DFT results

When NiPt6In (P4/mmm) (+1% biaxial strain in the (100) plane) is calculated with MGGAC, the density of states within about 0.2 eV of the Fermi level is 1.192 states/eV per atom. We ran hybrid DFT (HSE06) on K2SiH6 (Fm-3m) and found that its calculated band gap is 3.1 eV.